{"compound": "HfSi₃O₈", "space_group": "Immm, no. 71", "method": "GGA-PBEsol", "atomic volume [Å^3/atom]": 9.0}
{"compound": "Sc₃N₂", "space_group": "R-3m, no. 166", "system": "S substituting for N (S_N), 1 in 14", "method": "vdW-DF-cx", "density of states within about 0.4 eV of the Fermi energy [states/eV per atom]": 0.607}
{"compound": "L12 AuCu₃", "space_group": "Pm-3m, no. 221", "system": "Sb substituting for Au (Sb_Au), 1 in 8", "method": "r2SCAN+rVV10", "remark": "doubtful: it includes the strain energy of another functional's geometry", "ΔE_sub [eV]": 0.71}
{"compound": "Y₃RuAl₃Sn₂", "space_group": "P31m, no. 157", "system": "neutral Ru on the Al site (Ru_Al), 27-atom cell", "method": "r2SCAN+rVV10+SOC", "density of states within about 0.4 eV of the Fermi energy [states/eV per atom]": 0.410}
{"compound": "CaBiSbO₄", "space_group": "Cm, no. 8", "method": "GGA-PBEsol", "B_0 [GPa]": 48}
{"compound": "hexagonal Ni₃In", "system": "Ru substituting for In (Ru_In), 1 in 6", "method": "PBEsol+DMFT", "max. long-lived d moment (PM state) [μB]": 0.334, "largest equal-time local magnetic moment of any d shell [μB]": 1.593}
{"compound": "Ga₈Al₃", "space_group": "C2/m, no. 12", "system": "neutral native Ga interstitial (Gaᵢ), 44-atom cell", "method": "LDA", "density of states within about 0.4 eV of the Fermi energy [states/eV per atom]": 0.392}
{"compound": "Ti₃Cu₂(110) surface", "space_group": "I4/mmm, no. 139", "system": "6.5 Å film", "method": "r²SCAN", "specific surface energy [J m-2]": 1.87}
{"compound": "MnV3Cr3Ru", "space_group": "Pmmm", "method": "SevenNet-l3i5 (machine-learned potential)", "Debye temperature derived from elastic moduli [K]": 406.4}
{"compound": "TaFePd₁₄", "space_group": "P4/mmm, no. 123", "system": "Pt substituting for Pd (Pt_Pd) (site 4 of 5), 1 in 28", "method": "r2SCAN+rVV10", "density of states within about 0.4 eV of the Fermi energy [states/eV per atom]": 0.891, "near-E_F spin polarization [%]": -14.22, "M_tot per cell [μB]": 9.518, "maximum local spin moment [μB]": 3.604}
{"compound": "CaYIrZn", "space_group": "C2, no. 5", "method": "r²SCAN", "density of states within about 0.4 eV of the Fermi energy [states/eV per atom]": 0.593}
{"compound": "BaSrSnTiO₆", "space_group": "F-43m, no. 216", "method": "TASK", "remark": "doubtful", "hole effective mass (harmonic mean over directions) [m₀]": 1.100}